{"compound": "FeAl2B2", "space_group": "P4/mbm, tetragonal", "method": "r²SCAN", "remark": "the magnetic order is undecided", "net moment [μB per atom]": 0.00}
{"compound": "RhHf7Ti16O48", "space_group": "P1", "method": "r²SCAN", "remark": "the magnetic order is undecided", "net moment [μB per atom]": 0.01}
{"compound": "Ag2HgGeSeS3", "space_group": "Cm, monoclinic", "method": "r2SCAN+rVV10", "net moment [μB per atom]": 0.00}
{"compound": "YMnSn2", "space_group": "C2/m, monoclinic", "method": "r²SCAN", "net moment [μB per atom]": 0.00}